Calculated properties

Task: estimate the HSE06 result for InGa2AlAs4 (space group I-42m).
Answer: computed E<sub>g</sub> 1.31 eV

Task: estimate the r²SCAN result for a (110)-oriented surface of IrSr<sub>2</sub> (space group Fm-3m, no. 225).
Answer: surface energy per unit area 0.63 J/m²

Task: estimate the r²SCAN result for Be2SeS (space group I-42d).
Answer: formation energy from the elements -1.07 eV atom⁻¹

Q: What does r²SCAN give for the (100) surface of B20 CoSi (space group P213) (no spin)?
A: The surface energy per unit area is 2.11 J/m².

Q: What does r²SCAN give for As<sub>2</sub>Si<sub>5</sub> (space group C2/m, no. 12)?
A: The formation energy from the elements is -0.04 eV atom⁻¹.

Task: estimate the r²SCAN result for a (11-20)-oriented surface of AsMo<sub>2</sub>Si (space group P-6m2, no. 187).
Answer: WF 4.46 eV

Q: What does Meep, on r2SCAN give for InGa2AlBi2Sb2 (space group R3m)?
A: The WGP transmittance at 365 nm is 58 %.

Q: What does r2SCAN+rVV10 give for Be<sub>2</sub>MgP<sub>2</sub> (space group P-3m1, no. 164)?
A: The computed E<sub>g</sub> is 1.04 eV.

Q: What does MPB, on r2SCAN with the gap of HSE06 give for wolframite-type MoO<sub>4</sub>Zn?
A: The smallest centre-to-centre separation of a waveguide pair at λ = 633 nm is 716 nm.

Q: What does r²SCAN give for In<sub>5</sub>Li<sub>5</sub>Ni<sub>3</sub>O<sub>15</sub>Zn<sub>2</sub> (space group C2, no. 5)?
A: The magnetic energy difference ΔE = E<sub>other</sub> − E<sub>FM</sub> (lowest-energy other order) is -34 meV per magnetic atom.

Task: estimate the r2SCANh result for AgBr<sub>5</sub>Hg<sub>4</sub> (space group Imm2, no. 44).
Answer: formation energy from the elements -0.48 eV atom⁻¹

Task: estimate the r²SCAN result for a (100)-oriented surface of AsGe<sub>3</sub>P (space group C2/m, no. 12).
Answer: surface energy per unit area 0.31 J/m²

Task: estimate the r2SCAN+rVV10 result for CaPb4Te5 (space group I4/mmm).
Answer: shear elastic modulus 27 GPa and modulus of elasticity in tension 67 GPa

Task: estimate the r²SCAN result for AlInMgO<sub>8</sub>Zn<sub>4</sub> (space group P2/m, no. 10).
Answer: total magnetic moment per atom 0.00 μ_B/atom

Q: What does r2SCAN+rVV10 give for ordered Cs<sub>2</sub>CdGe<sub>0.5</sub>Si<sub>0.5</sub>Te<sub>4</sub> (space group Cc, no. 9)?
A: The total magnetic moment per atom is 0.00 μ_B/atom.

Task: estimate the r²SCAN result for BIr<sub>2</sub> (space group Pnnm, no. 58).
Answer: total magnetic moment per atom 0.00 μ_B/atom